First-principles data

1. TiP-type ZrAs [P63/mmc], r2SCAN structure: LAK + Boltzmann transport with a constant mean free path (remark: the same calculation in r2SCAN missed its lab check) initial slope dρ_H/dB of the ordinary Hall resistivity for B ∥ a at 295 K (negative if electron-like) -11.6 ×10⁻¹⁰ m³/C, low-field ordinary Hall coefficient R$_{H}$ at 295 K for B ∥ c -6.14 ×10⁻¹⁰ m³/C, low-field ordinary Hall constant at 295 K, averaged over field directions (positive if hole-like) -9.79 ×10⁻¹⁰ m³/C
2. 4H-Ag, relaxed using the r2SCAN functional: HSE06 + Boltzmann transport with a constant mean free path (remark: the same calculation in r2SCAN missed its lab check) initial slope dρ_H/dB of the ordinary Hall resistivity for B ∥ a at 295 K (negative if electron-like) -0.784 ×10⁻¹⁰ m³/C, low-field ordinary Hall coefficient R$_{H}$ at 295 K for B ∥ c -0.493 ×10⁻¹⁰ m³/C, low-field ordinary Hall constant at 295 K, averaged over field directions (positive if hole-like) -0.687 ×10⁻¹⁰ m³/C
3. Nb$_{2}$CS MAX phase, relaxed using the r2SCAN functional: HSE06 + Boltzmann transport with a constant relaxation time (remark: the same calculation in r2SCAN missed its lab check on Hall coefficients for a constant mean free path; a component's sign depends on the scattering that is assumed; so anisotropic that a polycrystal's value can lie far from the mean) initial slope dρ_H/dB of the ordinary Hall resistivity for B ∥ a at 295 K (negative if electron-like) 0.350 ×10⁻¹⁰ m³/C, low-field ordinary Hall coefficient R$_{H}$ at 295 K for B ∥ c 1.34 ×10⁻¹⁰ m³/C, low-field ordinary Hall constant at 295 K, averaged over field directions (positive if hole-like) 0.682 ×10⁻¹⁰ m³/C
4. HfAg [P4/nmm]: RPBE + Boltzmann transport with electron-phonon scattering (remark: the same calculation in r2SCAN missed its lab check on Hall coefficients for a constant mean free path) initial slope dρ_H/dB of the ordinary Hall resistivity for B ∥ a at 295 K (negative if electron-like) 1.59 ×10⁻¹⁰ m³/C, low-field ordinary Hall coefficient R$_{H}$ at 295 K for B ∥ c 0.646 ×10⁻¹⁰ m³/C, low-field ordinary Hall constant at 295 K, averaged over field directions (positive if hole-like) 1.27 ×10⁻¹⁰ m³/C, phonon-limited Hall mobility at 295 K from direction-averaged transport coefficients 7.2 cm2/V·s
5. hexagonal SnAuY [P6$_{3}$mc, #186], relaxed using the r2SCAN functional: PBEsol + Boltzmann transport with a constant relaxation time (remark: the same calculation in r2SCAN missed its lab check on Hall coefficients for a constant mean free path; the mean Hall coefficient's sign depends on the scattering that is assumed) initial slope dρ_H/dB of the ordinary Hall resistivity for B ∥ a at 295 K (negative if electron-like) 75.3 ×10⁻¹⁰ m³/C, low-field ordinary Hall coefficient R$_{H}$ at 295 K for B ∥ c 133 ×10⁻¹⁰ m³/C, low-field ordinary Hall constant at 295 K, averaged over field directions (positive if hole-like) 94.5 ×10⁻¹⁰ m³/C
6. NaCl-type BiLa, relaxed using the r2SCAN functional: r2SCAN + spin-orbit coupling + Boltzmann transport with a constant mean free path (remark: the same calculation in r2SCAN missed its lab check; without dispersion, so weakly bound layers or chains may lie too far apart; the mean Hall coefficient's sign depends on the scattering that is assumed) ordinary R$_{H}$ at 295 K (low-field limit, negative if electron-like) -31.9 ×10⁻¹⁰ m³/C
7. cubic Pt$_{3}$O$_{4}$ [Pm-3n, #223], relaxed using the r2SCAN functional: HSE06 + Boltzmann transport with a constant relaxation time (remark: the same calculation in r2SCAN missed its lab check on Hall coefficients for a constant mean free path) ordinary R$_{H}$ at 295 K (low-field limit, negative if electron-like) 2.66 ×10⁻¹⁰ m³/C
8. orthorhombic TlAu$_{5}$K$_{3}$ [Imma, #74], r2SCAN-relaxed structure, a < c < b: PBEsol + Boltzmann transport with a constant relaxation time (remark: the same calculation in r2SCAN missed its lab check on Hall coefficients for a constant mean free path) initial slope dρ_H/dB of the ordinary Hall resistivity for B ∥ a at 295 K (negative if electron-like) -23.1 ×10⁻¹⁰ m³/C, ordinary Hall effect (OHE) coefficient in a weak b-axis magnetic field at 295 K (negative for electrons) -12.1 ×10⁻¹⁰ m³/C, low-field ordinary Hall coefficient R$_{H}$ at 295 K for B ∥ c -3.35 ×10⁻¹⁰ m³/C, low-field ordinary Hall constant at 295 K, averaged over field directions (positive if hole-like) -12.9 ×10⁻¹⁰ m³/C
9. orthorhombic Sn$_{5}$La$_{2}$ [Cmmm, #65], r2SCAN-relaxed structure, a < c < b: HSE06 + Boltzmann transport with a constant mean free path (remark: the same calculation in r2SCAN missed its lab check; a component's sign depends on the scattering that is assumed; so anisotropic that a polycrystal's value can lie far from the mean) initial slope dρ_H/dB of the ordinary Hall resistivity for B ∥ a at 295 K (negative if electron-like) 5.18 ×10⁻¹⁰ m³/C, ordinary Hall effect (OHE) coefficient in a weak b-axis magnetic field at 295 K (negative for electrons) -2.94 ×10⁻¹⁰ m³/C, low-field ordinary Hall coefficient R$_{H}$ at 295 K for B ∥ c 11.0 ×10⁻¹⁰ m³/C, low-field ordinary Hall constant at 295 K, averaged over field directions (positive if hole-like) 4.43 ×10⁻¹⁰ m³/C
10. Sc2Au2Sn [P4/mbm], r2SCAN structure: LAK + Boltzmann transport with a constant mean free path (remark: the same calculation in r2SCAN missed its lab check; so anisotropic that a polycrystal's value can lie far from the mean) initial slope dρ_H/dB of the ordinary Hall resistivity for B ∥ a at 295 K (negative if electron-like) -1.51 ×10⁻¹⁰ m³/C, low-field ordinary Hall coefficient R$_{H}$ at 295 K for B ∥ c 9.53 ×10⁻¹⁰ m³/C, low-field ordinary Hall constant at 295 K, averaged over field directions (positive if hole-like) 2.17 ×10⁻¹⁰ m³/C
11. rutile PtO$_{2}$, relaxed using the r2SCAN functional: r2SCAN + Boltzmann transport with a constant mean free path (remark: this method missed its lab check; it has a gap, or nearly one, in some functional, so may be no metal; the lattice has imaginary phonons at 295 K in one or more functionals; a component's sign depends on the scattering that is assumed) initial slope dρ_H/dB of the ordinary Hall resistivity for B ∥ a at 295 K (negative if electron-like) -14.5 ×10⁻¹⁰ m³/C, low-field ordinary Hall coefficient R$_{H}$ at 295 K for B ∥ c 2.76 ×10⁻¹⁰ m³/C, low-field ordinary Hall constant at 295 K, averaged over field directions (positive if hole-like) -8.76 ×10⁻¹⁰ m³/C
12. monoclinic Bi$_{8}$Pt$_{5}$I$_{3}$ [C2/m, #12], r2SCAN-relaxed structure, b < c < a: HSE06 + Boltzmann transport with a constant mean free path (remark: the same calculation in r2SCAN missed its lab check; without dispersion, so weakly bound layers or chains may lie too far apart; so anisotropic that a polycrystal's value can lie far from the mean) low-field ordinary Hall constant at 295 K, averaged over field directions (positive if hole-like) 19.8 ×10⁻¹⁰ m³/C
13. tetragonal Ir$_{4}$LaB$_{4}$ [P4$_{2}$/n, #86], relaxed using the r2SCAN functional: PBEsol + Boltzmann transport with a constant mean free path (remark: the same calculation in r2SCAN missed its lab check; so anisotropic that a polycrystal's value can lie far from the mean) initial slope dρ_H/dB of the ordinary Hall resistivity for B ∥ a at 295 K (negative if electron-like) 3.07 ×10⁻¹⁰ m³/C, low-field ordinary Hall coefficient R$_{H}$ at 295 K for B ∥ c -32.8 ×10⁻¹⁰ m³/C, low-field ordinary Hall constant at 295 K, averaged over field directions (positive if hole-like) -8.90 ×10⁻¹⁰ m³/C
14. hexagonal TlNa [P6$_{3}$/mmc, #194], relaxed using the r2SCAN functional: HSE06 + Boltzmann transport with a constant relaxation time (remark: the same calculation in r2SCAN missed its lab check on Hall coefficients for a constant mean free path; so anisotropic that a polycrystal's value can lie far from the mean) initial slope dρ_H/dB of the ordinary Hall resistivity for B ∥ a at 295 K (negative if electron-like) -77.3 ×10⁻¹⁰ m³/C, low-field ordinary Hall coefficient R$_{H}$ at 295 K for B ∥ c -19.7 ×10⁻¹⁰ m³/C, low-field ordinary Hall constant at 295 K, averaged over field directions (positive if hole-like) -58.1 ×10⁻¹⁰ m³/C
15. B2 CdAu, relaxed using the r2SCAN functional: LAK + Boltzmann transport with a constant relaxation time (remark: the same calculation in r2SCAN missed its lab check on Hall coefficients for a constant mean free path; the lattice has imaginary phonons at 295 K in one or more functionals; the mean Hall coefficient's sign depends on the scattering that is assumed) ordinary R$_{H}$ at 295 K (low-field limit, negative if electron-like) -0.116 ×10⁻¹⁰ m³/C
16. orthorhombic NiW$_{3}$B$_{3}$ [Cmcm, #63], r2SCAN-relaxed structure, a < b < c: LAK + Boltzmann transport with a constant mean free path (remark: the same calculation in r2SCAN missed its lab check) initial slope dρ_H/dB of the ordinary Hall resistivity for B ∥ a at 295 K (negative if electron-like) -3.93 ×10⁻¹⁰ m³/C, ordinary Hall effect (OHE) coefficient in a weak b-axis magnetic field at 295 K (negative for electrons) -1.29 ×10⁻¹⁰ m³/C, low-field ordinary Hall coefficient R$_{H}$ at 295 K for B ∥ c -2.39 ×10⁻¹⁰ m³/C, low-field ordinary Hall constant at 295 K, averaged over field directions (positive if hole-like) -2.54 ×10⁻¹⁰ m³/C
17. hexagonal ZnPdY [P-62m, #189], relaxed using the r2SCAN functional: LAK + Boltzmann transport with a constant relaxation time (remark: the same calculation in r2SCAN missed its lab check on Hall coefficients for a constant mean free path; a component's sign depends on the scattering that is assumed; so anisotropic that a polycrystal's value can lie far from the mean) initial slope dρ_H/dB of the ordinary Hall resistivity for B ∥ a at 295 K (negative if electron-like) -1.68 ×10⁻¹⁰ m³/C, low-field ordinary Hall coefficient R$_{H}$ at 295 K for B ∥ c -7.69 ×10⁻¹⁰ m³/C, low-field ordinary Hall constant at 295 K, averaged over field directions (positive if hole-like) -3.68 ×10⁻¹⁰ m³/C
18. hexagonal Sn$_{3}$GaHf$_{5}$ [P6$_{3}$/mcm, #193], relaxed using the r2SCAN functional: PBEsol + Boltzmann transport with a constant relaxation time (remark: the same calculation in r2SCAN missed its lab check on Hall coefficients for a constant mean free path; so anisotropic that a polycrystal's value can lie far from the mean) initial slope dρ_H/dB of the ordinary Hall resistivity for B ∥ a at 295 K (negative if electron-like) -0.125 ×10⁻¹⁰ m³/C, low-field ordinary Hall coefficient R$_{H}$ at 295 K for B ∥ c 2.25 ×10⁻¹⁰ m³/C, low-field ordinary Hall constant at 295 K, averaged over field directions (positive if hole-like) 0.666 ×10⁻¹⁰ m³/C
19. cubic Ru$_{3}$ScC [Pm-3m, #221], relaxed using the r2SCAN functional: LAK + Boltzmann transport with a constant mean free path (remark: the same calculation in r2SCAN missed its lab check) ordinary R$_{H}$ at 295 K (low-field limit, negative if electron-like) 1.82 ×10⁻¹⁰ m³/C
20. hexagonal CsC$_{8}$ [P6/mmm, #191], relaxed using the r2SCAN functional: r2SCAN + spin-orbit coupling + Boltzmann transport with a constant relaxation time (remark: the same calculation in r2SCAN missed its lab check on Hall coefficients for a constant mean free path; so anisotropic that a polycrystal's value can lie far from the mean) initial slope dρ_H/dB of the ordinary Hall resistivity for B ∥ a at 295 K (negative if electron-like) -5.03 ×10⁻¹⁰ m³/C, low-field ordinary Hall coefficient R$_{H}$ at 295 K for B ∥ c 2.55 ×10⁻¹⁰ m³/C, low-field ordinary Hall constant at 295 K, averaged over field directions (positive if hole-like) -2.50 ×10⁻¹⁰ m³/C
21. orthorhombic PdZrSi [Pnma, #62], after r2SCAN structural relaxation, unit cell with b < a < c: HSE06 + Boltzmann transport with a constant relaxation time (remark: the same calculation in r2SCAN missed its lab check on Hall coefficients for a constant mean free path; its Fermi surface is small, so slight doping could change this greatly) initial slope dρ_H/dB of the ordinary Hall resistivity for B ∥ a at 295 K (negative if electron-like) -160 ×10⁻¹⁰ m³/C, ordinary Hall effect (OHE) coefficient in a weak b-axis magnetic field at 295 K (negative for electrons) 74.7 ×10⁻¹⁰ m³/C, low-field ordinary Hall coefficient R$_{H}$ at 295 K for B ∥ c 17.9 ×10⁻¹⁰ m³/C, low-field ordinary Hall constant at 295 K, averaged over field directions (positive if hole-like) -22.6 ×10⁻¹⁰ m³/C
22. hexagonal IrAl$_{3}$ [P6$_{3}$/mmc, #194], relaxed using the r2SCAN functional: PBEsol + Boltzmann transport with a constant mean free path (remark: the same calculation in r2SCAN missed its lab check; a component's sign depends on the scattering that is assumed) initial slope dρ_H/dB of the ordinary Hall resistivity for B ∥ a at 295 K (negative if electron-like) -1.14 ×10⁻¹⁰ m³/C, low-field ordinary Hall coefficient R$_{H}$ at 295 K for B ∥ c 11.9 ×10⁻¹⁰ m³/C, low-field ordinary Hall constant at 295 K, averaged over field directions (positive if hole-like) 3.19 ×10⁻¹⁰ m³/C
23. orthorhombic NiHfGe [Pnma, #62], after r2SCAN structural relaxation, unit cell with b < a < c: PBEsol + Boltzmann transport with a constant mean free path (remark: the same calculation in r2SCAN missed its lab check; so anisotropic that a polycrystal's value can lie far from the mean) initial slope dρ_H/dB of the ordinary Hall resistivity for B ∥ a at 295 K (negative if electron-like) -124 ×10⁻¹⁰ m³/C, ordinary Hall effect (OHE) coefficient in a weak b-axis magnetic field at 295 K (negative for electrons) -14.4 ×10⁻¹⁰ m³/C, low-field ordinary Hall coefficient R$_{H}$ at 295 K for B ∥ c 80.8 ×10⁻¹⁰ m³/C, low-field ordinary Hall constant at 295 K, averaged over field directions (positive if hole-like) -19.1 ×10⁻¹⁰ m³/C
24. tetragonal In$_{2}$Sr$_{4}$N [I4$_{1}$/amd, #141], relaxed using the r2SCAN functional: r2SCAN + Boltzmann transport with a constant relaxation time (remark: this method missed its lab check on Hall coefficients for a constant mean free path; so anisotropic that a polycrystal's value can lie far from the mean) initial slope dρ_H/dB of the ordinary Hall resistivity for B ∥ a at 295 K (negative if electron-like) 25.1 ×10⁻¹⁰ m³/C, low-field ordinary Hall coefficient R$_{H}$ at 295 K for B ∥ c 6.76 ×10⁻¹⁰ m³/C, low-field ordinary Hall constant at 295 K, averaged over field directions (positive if hole-like) 19.0 ×10⁻¹⁰ m³/C